DFT results

| formula | space group | case | theory | remark | mean electron effective mass [m_e] |
|---|---|---|---|---|---|
| MgCd2HgTe4 | R3m | - | WC | - | 0.05 |
| Ge$_3$S$_2$I$_2$ | C2/m | freestanding sheet, 1 monolayer | rVV10 | - | 0.19 |
| HRhS$_2$ | Pmn2$_1$ | - | r²SCAN+D3(BJ) | - | 0.34 |
| AgLiCdSiSe$_3$S | P1 | - | PBEsol | - | 0.18 |
| CuTeSeCl | P2$_1$/c | freestanding sheet, 2L | rVV10 | - | 1.96 |
| Cd$_4$ZnSe$_3$STe | C2 | - | r²SCAN | - | 0.10 |
| AlGa$_3$Te$_{10}$ | Cm | - | r²SCAN+rVV10 | - | 0.31 |
| SrH$_2$S$_2$ | P$\bar{3}$m1 | freestanding sheet, 4L | HSEsol | doubtful | 0.64 |